Computed values

Calculations on O* on Rh(211) with 7.5 pre-adsorbed O* per nm² (1.07 nm² cell) with rev-vdW-DF2 yield a shortest bond from adsorbate O to surface Rh of 1.97 Å.